Simulation summary

compound, system, functional, remark, result
a-GaZnO (Ga:Zn = 1:1), "O atom (neighbours Ga at 1.87 Å (which has 5 O), Zn at 1.93 Å (4 O), Zn at 2.00 Å (3 O); 3.2 Å from the defect) at an O vacancy (charge 0; the missing O was bonded to 1 Ga and 3 Zn; nearest metals Zn at 1.6 Å, Zn at 1.6 Å, Zn at 1.9 Å, Ga at 2.2 Å and Ga at 3.2 Å)", HSE06 on r2SCAN geometries, such values missed their lab check; a learned potential made the glass, quadrupole coupling C_Q of ¹⁷O 4.78 MHz; field-gradient asymmetry η 0.58
a-GaZnO (Ga:Zn = 5:1), "O atom (bonded to 3 Ga and 1 Zn at 1.88 to 2.33 Å), pristine, quenched model 4", LAK on r2SCAN geometries, such values missed their lab check; a learned potential made the glass, quadrupole coupling C_Q of ¹⁷O 3.47 MHz
amorphous In-Ga-Zn oxide (In:Ga:Zn = 2:3:1), "O atom (bonded to 3 In and 1 Zn at 2.09 to 2.24 Å), defect-free, quenched sample 7", LAK on r2SCAN geometries, such values missed their lab check; a learned potential made the glass, quadrupole coupling C_Q of ¹⁷O -3.70 MHz
amorphous indium gallium zinc oxide with an atomic ratio of In:Ga:Zn = 1:1:2, "O atom (bonded to 2 Ga and 1 Zn; 3.44 Å from the defect) at interstitial H (charge -1; as H on metal; nearest metals Zn at 1.6 Å, Zn at 1.9 Å, Ga at 2.5 Å, Zn at 2.6 Å and Ga at 3.0 Å)", HSE06 on r2SCAN geometries, such values missed their lab check; a learned potential made the glass; usually not the lowest form at this charge, quadrupole coupling C_Q of ¹⁷O 5.96 MHz
amorphous In-Ga-Zn oxide (In:Ga:Zn = 3:2:1), "O atom (bonded to 2 In, 1 Ga and 1 Zn; 3.01 Å from the defect) at an O vacancy holding one H (charge -1; as H on metal; the missing O was bonded to 2 In and 1 Ga; nearest metals Ga at 1.7 Å, In at 1.8 Å, In at 2.2 Å, Ga at 3.1 Å and Ga at 3.4 Å)", LAK on r2SCAN geometries, "such values missed their lab check; a learned potential made the glass; it may ionize in a larger cell; metals trap two of the electrons, and in HSE06 such forms are almost never as stable as charge +1", quadrupole coupling C_Q of ¹⁷O -2.73 MHz
a-InZnO (In:Zn = 1:3), "O atom (bonded to 1 In and 3 Zn; 2.76 Å from the defect) at two interstitial H from a split H2 (charge 0; as one H on metal and a hydroxyl; the metals nearest to either H are Zn at 1.6 Å, Zn at 1.7 Å, Zn at 2.5 Å, Zn at 2.5 Å and In at 2.7 Å)", r2SCAN, such values missed their lab check; a learned potential made the glass; includes a lasting rearrangement of the glass, quadrupole coupling C_Q of ¹⁷O 3.51 MHz; field-gradient asymmetry η 0.38
a-InGaO (In:Ga = 3:1), "O atom (bonded to 2 In and 2 Ga at 1.94 to 2.34 Å), pristine, quenched model 7", LAK on r2SCAN geometries, such values missed their lab check; a learned potential made the glass, quadrupole coupling C_Q of ¹⁷O 2.07 MHz
amorphous Ga-Zn oxide (Ga:Zn = 2:1), "O atom (bonded to 2 Ga and 1 Zn; 3.16 Å from the defect) at an O vacancy (charge +2; the missing O was bonded to 2 Ga and 1 Zn; nearest metals Ga at 2.0 Å, Ga at 2.4 Å, Zn at 2.9 Å, Ga at 3.0 Å and Zn at 3.7 Å)", HSE06 on r2SCAN geometries, such values missed their lab check; a learned potential made the glass; includes a lasting rearrangement of the glass, quadrupole coupling C_Q of ¹⁷O 5.95 MHz
amorphous Ga-Zn oxide (Ga:Zn = 1:2), "O atom (bonded to 1 Ga and 2 Zn at 1.83 to 1.99 Å), defect-free, quenched sample 7", LAK on r2SCAN geometries, such values missed their lab check; a learned potential made the glass, quadrupole coupling C_Q of ¹⁷O 3.60 MHz
a-InZnO (In:Zn = 2:1), "O atom (bonded to 3 In; 3.96 Å from the defect) at an O vacancy with one H 4.4 Å away (charge -1; as H on metal; the missing O was bonded to 2 In and 2 Zn; the metals nearest to the vacant site are In at 1.8 Å, In at 2.0 Å, Zn at 2.2 Å, Zn at 3.2 Å and In at 3.5 Å)", LAK on r2SCAN geometries, "such values missed their lab check; a learned potential made the glass; the structure isn't a minimum in HSE06; it may ionize in a larger cell; metals trap two of the electrons, and in HSE06 such forms are almost never as stable as charge +1", quadrupole coupling C_Q of ¹⁷O 3.79 MHz
amorphous In-Ga-Zn oxide (In:Ga:Zn = 1:4:1), "O atom (bonded to 1 In, 1 Ga and 1 Zn; 3.38 Å from the defect) at an O vacancy with one H 2.6 Å away (charge -1; as H on metal; the missing O was bonded to 1 In and 2 Ga; the metals nearest to the vacant site are Ga at 1.4 Å, In at 1.9 Å, Ga at 2.1 Å, Zn at 3.1 Å and Ga at 3.4 Å)", r2SCAN, "such values missed their lab check; a learned potential made the glass; metals trap two of the electrons, and in HSE06 such forms are almost never as stable as charge +1; the sign means little, as η is near 1", quadrupole coupling C_Q of ¹⁷O 5.30 MHz; field-gradient asymmetry η 0.90
amorphous indium gallium zinc oxide with an atomic ratio of In:Ga:Zn = 5:1:3, "O atom (bonded to 2 In and 2 Zn; to 1 In and 2 Zn without the defect; 3.49 Å from the defect) at an O vacancy with one H 3.0 Å away (charge -1; as H on metal; the missing O was bonded to 1 Ga and 2 Zn; the metals nearest to the vacant site are Ga at 1.6 Å, Zn at 1.7 Å, Zn at 2.0 Å, Zn at 3.0 Å and Zn at 3.2 Å)", r2SCAN, "such values missed their lab check; a learned potential made the glass; it may ionize in a larger cell; metals trap two of the electrons, and in HSE06 such forms are almost never as stable as charge +1", quadrupole coupling C_Q of ¹⁷O -2.71 MHz; field-gradient asymmetry η 0.39
amorphous indium gallium zinc oxide with an atomic ratio of In:Ga:Zn = 4:1:1, "O atom (bonded to 2 In, 1 Ga and 1 Zn; 3.52 Å from the defect) at an O vacancy (charge 0; the missing O was bonded to 2 In, 1 Ga and 1 Zn; nearest metals Zn at 1.7 Å, Ga at 2.0 Å, In at 2.4 Å, In at 2.6 Å and Ga at 3.2 Å)", LAK on r2SCAN geometries, such values missed their lab check; a learned potential made the glass, quadrupole coupling C_Q of ¹⁷O -2.47 MHz
amorphous indium gallium zinc oxide with an atomic ratio of In:Ga:Zn = 1:3:2, "O atom (bonded to 3 Ga; 2.44 Å from the defect) at an O vacancy (charge 0; the missing O was bonded to 1 Ga and 3 Zn; nearest metals Zn at 1.2 Å, Ga at 1.4 Å, Zn at 3.0 Å, Zn at 3.2 Å and Ga at 3.2 Å)", r2SCAN, such values missed their lab check; a learned potential made the glass; includes a lasting rearrangement of the glass, quadrupole coupling C_Q of ¹⁷O 4.65 MHz; field-gradient asymmetry η 0.58
a-InGaO (In:Ga = 1:1), "O atom (bonded to 2 In and 2 Ga at 1.89 to 2.31 Å), pristine, quenched model 8", r2SCAN with semicore states, "such values missed their lab check; a learned potential made the glass; the sign means little, as η is near 1", quadrupole coupling C_Q of ¹⁷O 2.99 MHz
a-InGaO (In:Ga = 2:1), "O atom (bonded to 2 In and 1 Ga; 3.02 Å from the defect) at an O vacancy (charge 0; the missing O was bonded to 4 In; nearest metals In at 1.6 Å, In at 2.2 Å, In at 2.2 Å, In at 2.6 Å and In at 3.6 Å)", r2SCAN, such values missed their lab check; a learned potential made the glass, quadrupole coupling C_Q of ¹⁷O 4.25 MHz; field-gradient asymmetry η 0.52
amorphous indium gallium zinc oxide with an atomic ratio of In:Ga:Zn = 1:2:1, "O atom (bonded to 1 In, 1 Ga and 1 Zn at 1.84 to 2.07 Å), pristine, quenched model 6", LAK on r2SCAN geometries, such values missed their lab check; a learned potential made the glass, quadrupole coupling C_Q of ¹⁷O 4.38 MHz
a-InZnO (In:Zn = 1:2), "O atom (bonded to 2 In and 3 Zn; 3.96 Å from the defect) at an O vacancy (charge 0; the missing O was bonded to 2 In and 1 Zn; nearest metals Zn at 1.6 Å, In at 1.7 Å, In at 1.8 Å, In at 3.3 Å and Zn at 3.6 Å)", LAK on r2SCAN geometries, such values missed their lab check; a learned potential made the glass, quadrupole coupling C_Q of ¹⁷O 1.98 MHz
amorphous indium gallium zinc oxide with an atomic ratio of In:Ga:Zn = 2:1:3, "O atom (bonded to 3 Zn; 3.62 Å from the defect) at an O vacancy (charge 0; the missing O was bonded to 2 In and 1 Zn; nearest metals In at 1.7 Å, In at 2.2 Å, Zn at 2.4 Å, In at 3.0 Å and In at 3.1 Å)", HSE06 on r2SCAN geometries, such values missed their lab check; a learned potential made the glass, quadrupole coupling C_Q of ¹⁷O 5.17 MHz
amorphous indium gallium zinc oxide with an atomic ratio of In:Ga:Zn = 3:1:1, "O atom (bonded to 3 In and 1 Zn at 1.96 to 2.18 Å), pristine, quenched model 7", LAK on r2SCAN geometries, such values missed their lab check; a learned potential made the glass, quadrupole coupling C_Q of ¹⁷O 1.35 MHz
a-InZnO (In:Zn = 5:1), "O atom (bonded to 4 In; 3.61 Å from the defect) at an O vacancy holding two H (charge +2; as one H on metal and a hydroxyl; the missing O was bonded to 3 In; nearest metals In at 2.0 Å, In at 2.3 Å, In at 2.7 Å, Zn at 2.8 Å and In at 3.5 Å)", LAK on r2SCAN geometries, "such values missed their lab check; a learned potential made the glass; the sign means little, as η is near 1", quadrupole coupling C_Q of ¹⁷O 2.79 MHz
amorphous In-Ga oxide (In:Ga = 1:2), "O atom (bonded to 2 In and 2 Ga; 3.68 Å from the defect) at interstitial H (charge -1; as a hydroxyl; nearest metals Ga at 2.4 Å, Ga at 2.5 Å, Ga at 2.7 Å, Ga at 2.8 Å and In at 3.2 Å)", r2SCAN, "such values missed their lab check; a learned potential made the glass; it may ionize in a larger cell; metals trap two of the electrons, and in HSE06 such forms are almost never as stable as charge +1; the sign means little, as η is near 1", quadrupole coupling C_Q of ¹⁷O 3.67 MHz; field-gradient asymmetry η 0.94
amorphous In2O3, "O atom (bonded to 4 In; 2.78 Å from the defect) at an O vacancy (charge 0; the missing O was bonded to 3 In; nearest metals In at 1.8 Å, In at 2.0 Å, In at 2.6 Å, In at 3.5 Å and In at 3.8 Å)", LAK on r2SCAN geometries, such values missed their lab check; a learned potential made the glass; the structure isn't a minimum in HSE06, quadrupole coupling C_Q of ¹⁷O 1.94 MHz
amorphous In-Ga-Zn oxide (In:Ga:Zn = 2:1:2), "O atom (bonded to 1 In, 1 Ga and 2 Zn; 3.32 Å from the defect) at interstitial H (charge -1; as a hydroxyl; nearest metals Ga at 2.3 Å, Ga at 2.5 Å, Ga at 2.6 Å, Zn at 2.6 Å and In at 2.6 Å)", HSE06 on r2SCAN geometries, "such values missed their lab check; a learned potential made the glass; metals trap two of the electrons, and in HSE06 such forms are almost never as stable as charge +1; includes a lasting rearrangement of the glass", quadrupole coupling C_Q of ¹⁷O 2.49 MHz